First-principles data

a (101) superlattice of rutile TiO2 and GeO2, 3 and 1 cation planes in turn, stress-free, space group P21/c; r2SCAN+rVV10 (remark: not checked against measurements); average Ti–ligand bond length 1.947 Å; shortest bond distance involving titanium 1.870 Å; CN_eff(Ti) 5.9; largest deviation of Ti from its ideal lattice site 0.13 Å; average Ge–ligand bond length 1.903 Å; shortest bond distance involving germanium 1.869 Å